CaCuPt$_{2}$O$_{6}$ (space group Cmmm), temperature: 300 by DFT-r2SCAN (remark: without scattering by spins) → lattice thermal conductivity along the most conductive direction at 300 K (BTE, r2SCAN) 57.06 W m⁻¹ K⁻¹, directionally averaged lattice thermal conductivity κ$_{l}$ at 300 K for a monoisotopic composition (Peierls–Boltzmann equation, r2SCAN) 38.88 W m⁻¹ K⁻¹, lattice thermal conductivity κ$_{a}$ at 300 K from r2SCAN BTE calculations 31.99 W m⁻¹ K⁻¹, lattice thermal conductivity along the b axis at 300 K (BTE, r2SCAN) 25.65 W m⁻¹ K⁻¹, c-axis phonon thermal conductivity κ$_{ph}$ at T = 300 K (Boltzmann transport equation, r²SCAN meta-GGA) 57.06 W m⁻¹ K⁻¹
RbSnBi (space group C222$_{1}$), temperature: 300 by DFT-r2SCAN → lattice thermal conductivity along the most conductive direction at 300 K (BTE, r2SCAN) 0.28 W m⁻¹ K⁻¹, directionally averaged lattice thermal conductivity κ$_{l}$ at 300 K for a monoisotopic composition (Peierls–Boltzmann equation, r2SCAN) 0.27 W m⁻¹ K⁻¹, r2SCAN BTE 4ph share of heat-carrying phonon scattering at T = 300 K 11.5 %, thermal-conductivity-weighted median phonon mean free path at 300 K from r2SCAN BTE calculations 17.0 nm, lattice thermal conductivity κ$_{a}$ at 300 K from r2SCAN BTE calculations 0.27 W m⁻¹ K⁻¹, lattice thermal conductivity along the b axis at 300 K (BTE, r2SCAN) 0.28 W m⁻¹ K⁻¹
B4 magnesium selenide, temperature: 300 by r2SCAN+rVV10 → lattice thermal conductivity along the most conductive direction at 300 K (BTE, r2SCAN) 26.20 W m⁻¹ K⁻¹, directionally averaged lattice thermal conductivity κ$_{l}$ at 300 K for a monoisotopic composition (Peierls–Boltzmann equation, r2SCAN) 25.70 W m⁻¹ K⁻¹, r2SCAN BTE 4ph share of heat-carrying phonon scattering at T = 300 K 19.2 %, thermal-conductivity-weighted median phonon mean free path at 300 K from r2SCAN BTE calculations 81.9 nm, lattice thermal conductivity κ$_{a}$ at 300 K from r2SCAN BTE calculations 22.12 W m⁻¹ K⁻¹, lattice thermal conductivity along the b axis at 300 K (BTE, r2SCAN) 22.12 W m⁻¹ K⁻¹
HgCd$_{3}$Se$_{4}$ (space group P$\bar{4}$3m), temperature: 300 by r2SCAN+rVV10 → lattice thermal conductivity along the most conductive direction at 300 K (BTE, r2SCAN) 1.18 W m⁻¹ K⁻¹, directionally averaged lattice thermal conductivity κ$_{l}$ at 300 K for a monoisotopic composition (Peierls–Boltzmann equation, r2SCAN) 1.19 W m⁻¹ K⁻¹, 4-phonon to total scattering rate ratio τ$_{4ph}$⁻¹/τ$_{tot}$⁻¹ for heat-carrying modes at 300 K (r2SCAN with dispersion correction) 46 %, thermal-conductivity-weighted median phonon mean free path at 300 K from r2SCAN BTE calculations 7.8 nm, lattice thermal conductivity κ$_{a}$ at 300 K from r2SCAN BTE calculations 1.18 W m⁻¹ K⁻¹, lattice thermal conductivity along the b axis at 300 K (BTE, r2SCAN) 1.18 W m⁻¹ K⁻¹
Ag6Ge4Si6P12S (space group I-43m), temperature: 300 by DFT-r2SCAN → lattice thermal conductivity along the most conductive direction at 300 K (BTE, r2SCAN) 0.51 W m⁻¹ K⁻¹, r2SCAN BTE 4ph share of heat-carrying phonon scattering at T = 300 K 18.3 %, thermal-conductivity-weighted median phonon mean free path at 300 K from r2SCAN BTE calculations 1.8 nm, lattice thermal conductivity κ$_{a}$ at 300 K from r2SCAN BTE calculations 0.51 W m⁻¹ K⁻¹, lattice thermal conductivity along the b axis at 300 K (BTE, r2SCAN) 0.51 W m⁻¹ K⁻¹, c-axis phonon thermal conductivity κ$_{ph}$ at T = 300 K (Boltzmann transport equation, r²SCAN meta-GGA) 0.51 W m⁻¹ K⁻¹
Lu$_{2}$Mo$_{4}$O$_{15}$ (space group P2$_{1}$/c) by DFT-r2SCAN → lattice thermal conductivity along the most conductive direction at 300 K (BTE, r2SCAN) 1.37 W m⁻¹ K⁻¹
Be$_{6}$SnTe$_{8}$ (space group P$\bar{4}$2m), temperature: 300 by r2SCAN+rVV10 → lattice thermal conductivity along the most conductive direction at 300 K (BTE, r2SCAN) 11.33 W m⁻¹ K⁻¹, directionally averaged lattice thermal conductivity κ$_{l}$ at 300 K for a monoisotopic composition (Peierls–Boltzmann equation, r2SCAN) 10.80 W m⁻¹ K⁻¹, r2SCAN BTE 4ph share of heat-carrying phonon scattering at T = 300 K 7.0 %, thermal-conductivity-weighted median phonon mean free path at 300 K from r2SCAN BTE calculations 73.7 nm, lattice thermal conductivity κ$_{a}$ at 300 K from r2SCAN BTE calculations 11.33 W m⁻¹ K⁻¹, lattice thermal conductivity along the b axis at 300 K (BTE, r2SCAN) 11.33 W m⁻¹ K⁻¹
LuCuO$_{2}$ (space group R$\bar{3}$m), temperature: 300 by DFT-r2SCAN → lattice thermal conductivity along the most conductive direction at 300 K (BTE, r2SCAN) 22.14 W m⁻¹ K⁻¹, directionally averaged lattice thermal conductivity κ$_{l}$ at 300 K for a monoisotopic composition (Peierls–Boltzmann equation, r2SCAN) 20.41 W m⁻¹ K⁻¹, r2SCAN BTE 4ph share of heat-carrying phonon scattering at T = 300 K 14.9 %, thermal-conductivity-weighted median phonon mean free path at 300 K from r2SCAN BTE calculations 168.3 nm, lattice thermal conductivity κ$_{a}$ at 300 K from r2SCAN BTE calculations 19.25 W m⁻¹ K⁻¹, lattice thermal conductivity along the b axis at 300 K (BTE, r2SCAN) 19.25 W m⁻¹ K⁻¹
CsSbTe$_{4}$ (space group P$\bar{1}$), temperature: 300 by r2SCAN+rVV10 → lattice thermal conductivity along the most conductive direction at 300 K (BTE, r2SCAN) 0.52 W m⁻¹ K⁻¹, directionally averaged lattice thermal conductivity κ$_{l}$ at 300 K for a monoisotopic composition (Peierls–Boltzmann equation, r2SCAN) 0.34 W m⁻¹ K⁻¹, r2SCAN BTE 4ph share of heat-carrying phonon scattering at T = 300 K 20.5 %, thermal-conductivity-weighted median phonon mean free path at 300 K from r2SCAN BTE calculations 2.7 nm, lattice thermal conductivity κ$_{a}$ at 300 K from r2SCAN BTE calculations 0.51 W m⁻¹ K⁻¹, lattice thermal conductivity along the b axis at 300 K (BTE, r2SCAN) 0.24 W m⁻¹ K⁻¹
Cs4Ge3Si (space group P-43n), temperature: 300 by DFT-r2SCAN → lattice thermal conductivity along the most conductive direction at 300 K (BTE, r2SCAN) 0.34 W m⁻¹ K⁻¹, directionally averaged lattice thermal conductivity κ$_{l}$ at 300 K for a monoisotopic composition (Peierls–Boltzmann equation, r2SCAN) 0.34 W m⁻¹ K⁻¹, r2SCAN BTE 4ph share of heat-carrying phonon scattering at T = 300 K 7.7 %, thermal-conductivity-weighted median phonon mean free path at 300 K from r2SCAN BTE calculations 23.2 nm, lattice thermal conductivity κ$_{a}$ at 300 K from r2SCAN BTE calculations 0.34 W m⁻¹ K⁻¹, lattice thermal conductivity along the b axis at 300 K (BTE, r2SCAN) 0.34 W m⁻¹ K⁻¹
Zn$_{2}$Pt$_{2}$SnO$_{8}$ (space group Pnnm), temperature: 300 by DFT-r2SCAN → lattice thermal conductivity along the most conductive direction at 300 K (BTE, r2SCAN) 29.10 W m⁻¹ K⁻¹, directionally averaged lattice thermal conductivity κ$_{l}$ at 300 K for a monoisotopic composition (Peierls–Boltzmann equation, r2SCAN) 16.04 W m⁻¹ K⁻¹, r2SCAN BTE 4ph share of heat-carrying phonon scattering at T = 300 K 9.0 %, thermal-conductivity-weighted median phonon mean free path at 300 K from r2SCAN BTE calculations 95.6 nm, lattice thermal conductivity κ$_{a}$ at 300 K from r2SCAN BTE calculations 7.64 W m⁻¹ K⁻¹, lattice thermal conductivity along the b axis at 300 K (BTE, r2SCAN) 10.47 W m⁻¹ K⁻¹
GaAl(BO$_{3}$)$_{2}$ (space group R$\bar{3}$), temperature: 300, grain: 20 by DFT-r2SCAN → lattice thermal conductivity along the most conductive direction at 300 K (BTE, r2SCAN) 21.27 W m⁻¹ K⁻¹, directionally averaged lattice thermal conductivity κ$_{l}$ at 300 K for a monoisotopic composition (Peierls–Boltzmann equation, r2SCAN) 21.12 W m⁻¹ K⁻¹, r2SCAN BTE 4ph share of heat-carrying phonon scattering at T = 300 K 2.6 %, thermal-conductivity-weighted median phonon mean free path at 300 K from r2SCAN BTE calculations 53.8 nm, lattice thermal conductivity κ$_{a}$ at 300 K from r2SCAN BTE calculations 21.27 W m⁻¹ K⁻¹, lattice thermal conductivity along the b axis at 300 K (BTE, r2SCAN) 21.27 W m⁻¹ K⁻¹